formula; case; functional; remark; infrared (IR) absorption intensity lost per simulation cell, as for one line of the same height [km/mol]
amorphous SiO2 surface model (OH coverage = 4.1 nm⁻²); loss peak (mostly the bend of OH bonded to Si) in the infrared difference spectrum (after less before, reacting groups only, field normal to the surface, 20 cm-1 line width) of the step O-H* + (O)2Hf(NEtMe)2* → (O)3Hf(NEtMe)* + HNEtMe (earlier: Hf(NEtMe)4 binds at O-H and loses NEtMe as HNEtMe, then the grafted group loses NEtMe as HNEtMe to another O-H), 1.5 nm² cell; r²SCAN+rVV10; "not checked against measurements; one small patch, and a learned potential made the glass; the product may have lower forms"; 34